Calculated properties

CsNpBr6 (R-3m) by r2SCAN+rVV10 -> shortest Np–Br distance 2.68 Å, shortest Cs–Br distance 3.83 Å
C8H24O4P2S (P42/nmc) by r2SCAN+rVV10 -> shortest C–H distance 1.09 Å, shortest O–S distance 1.49 Å, shortest C–P distance 1.78 Å
Pd3Au2In2 (C2/m, no. 12) by DFT-r2SCAN -> shortest Pd–In distance 2.77 Å, shortest Au–In distance 2.81 Å
TiRh4Zn2In (P4/mmm, no. 123) by DFT-r2SCAN -> shortest Rh–Zn distance 2.62 Å, shortest Ti–Rh distance 2.62 Å, shortest Rh–In distance 2.69 Å
YNi2Si3 (I4/mmm) by DFT-r2SCAN -> shortest Ni–Si distance 2.26 Å, shortest Y–Si distance 2.97 Å
RbK5Te3 (C2/c, no. 15) by r2SCAN+rVV10 -> shortest K–Te distance 3.49 Å, shortest Rb–Te distance 3.57 Å
YHfSb (P4/nmm, no. 129) by r2SCAN+rVV10 -> NN Hf–Hf separation 3.02 Å, shortest Hf–Sb distance 3.02 Å, shortest Y–Sb distance 3.10 Å
Ti2AgZn3 (P4/mmm, no. 123) by DFT-r2SCAN -> shortest Ag–Zn distance 2.77 Å, shortest Ti–Zn distance 2.79 Å
CuZn5 (Amm2) by DFT-r2SCAN -> shortest Cu–Zn distance 2.60 Å, NN Zn–Zn separation 2.61 Å
MgPdSi (P2_1/c, no. 14) by DFT-r2SCAN -> NN Si–Si separation 2.33 Å, shortest Pd–Si distance 2.35 Å, shortest Mg–Si distance 2.83 Å
SrLaRu2Ge2 (P4mm, no. 99) by DFT-r2SCAN -> shortest Ru–Ge distance 2.50 Å, shortest La–Ru distance 3.03 Å, shortest Sr–Ru distance 3.20 Å
La3Mg3TlIn2 (P-62m, no. 189) by DFT-r2SCAN -> shortest Mg–In distance 3.04 Å, shortest Mg–Tl distance 3.08 Å, shortest La–Tl distance 3.34 Å
C13H17BrCl2N2OPtS (P-1, no. 2) by r2SCAN+rVV10 -> shortest Pt–Cl distance 2.34 Å
Li4Cr3Ti3Sn2O16 (Cm) by r2SCAN+U -> shortest Li–O distance 1.78 Å, shortest Ti–O distance 1.93 Å, shortest Cr–O distance 1.95 Å, shortest Sn–O distance 2.03 Å
LiHgNpCl6 (P312) by r2SCAN+rVV10 -> shortest Li–Cl distance 2.58 Å, shortest Hg–Cl distance 2.70 Å, shortest Np–Cl distance 2.72 Å
Ni2Rh3Ir (P4/mmm, no. 123) by DFT-r2SCAN -> shortest Ni–Rh distance 2.58 Å, NN Ir–Ir separation 2.67 Å
NaTl2SbBr6 (P2_1/c, no. 14) by r2SCAN+rVV10 -> shortest Sb–Br distance 2.80 Å, shortest Na–Br distance 2.88 Å, shortest Tl–Br distance 3.27 Å
Ag2Te2S5 (Ima2, no. 46) by r2SCAN+rVV10 -> shortest Te–S distance 2.33 Å, shortest Ag–S distance 2.46 Å
Y3Ga2 (I4/mcm, no. 140) by DFT-r2SCAN -> NN Ga–Ga separation 2.78 Å, shortest Y–Ga distance 2.91 Å
Sc5Hf2Zr4 (C2/m, no. 12) by DFT-r2SCAN -> NN Sc–Sc separation 2.85 Å, shortest Sc–Hf distance 2.98 Å, shortest Sc–Zr distance 2.99 Å, shortest Hf–Zr distance 3.09 Å
Ti10ZnSb5 (I422, no. 97) by DFT-r2SCAN -> NN Ti–Ti separation 2.63 Å, shortest Zn–Sb distance 2.63 Å, shortest Ti–Sb distance 2.76 Å, shortest Ti–Zn distance 2.77 Å
SrRhAl9 (P6_3/mmc, no. 194) by DFT-r2SCAN -> shortest Rh–Al distance 2.53 Å, shortest Sr–Al distance 3.36 Å
Sc2CoIn8 (P4/mmm) by DFT-r2SCAN -> shortest Co–In distance 2.67 Å, NN In–In separation 2.90 Å, shortest Sc–In distance 3.14 Å
Na2BeSe2 (Ibam, no. 72) by DFT-r2SCAN -> shortest Be–Se distance 2.27 Å, shortest Na–Se distance 2.93 Å
SrCa2Bi2 (P-3m1, no. 164) by r2SCAN+rVV10 -> shortest Ca–Bi distance 3.15 Å, shortest Sr–Bi distance 3.54 Å
Sc3SbPO (P2_1/m, no. 11) by DFT-r2SCAN -> shortest Sc–O distance 2.04 Å, shortest Sc–P distance 2.59 Å, shortest Sc–Sb distance 2.91 Å
Hf2Pd2Au2InAl (P-4m2) by DFT-r2SCAN -> shortest Hf–Pd distance 2.77 Å, shortest Pd–Al distance 2.77 Å, shortest Hf–Au distance 2.79 Å, shortest Au–In distance 2.89 Å
Sr2TbCu2GaO7 (Ima2) by DFT-r2SCAN -> shortest Ga–O distance 1.83 Å, shortest Cu–O distance 1.92 Å, shortest Tb–O distance 2.38 Å, shortest Sr–O distance 2.46 Å
V2Mo2Al (C2/m, no. 12) by DFT-r2SCAN -> NN V–V separation 2.51 Å, NN Mo–Mo separation 2.52 Å, shortest V–Mo distance 2.59 Å, shortest V–Al distance 2.68 Å
Sr5Ca2Sn3N2 (Cmmm) by DFT-r2SCAN -> shortest Ca–N distance 2.24 Å, shortest Sr–N distance 2.59 Å, NN Sn–Sn separation 3.18 Å, shortest Sr–Sn distance 3.59 Å
Sr3Pd4Zn2 (C2/m) by DFT-r2SCAN -> shortest Pd–Zn distance 2.56 Å, shortest Sr–Pd distance 3.07 Å
Cr2Fe3Al3 (Immm, no. 71) by DFT-r2SCAN -> shortest Cr–Fe distance 2.46 Å, shortest Fe–Al distance 2.49 Å